Calculated properties

When the (100) surface of Ba4In2Te2S5 in P4/mbm (ending in Ba (out of BaS2) over Te, 2 S (out of BaS2) and Ba2In2S, from the bulk band edges) is calculated with r2SCAN+rVV10, the EA is 1.42 eV.
When the (001) face of terbium iridium germanide TbIrGe2 in Immm, orthorhombic (top layer a half-occupied layer of Tb, then 2 Ge) is calculated with r2SCAN, the surface energy γ is 1.32 J/m².